{"formula": "(001)-oriented monoclinic Au4Cu2Zn3 surface", "sg": "C2/m, monoclinic", "case": "film 17.7 angstroms in thickness", "xc": "r2SCAN+SOC", "work function [eV]": 4.56}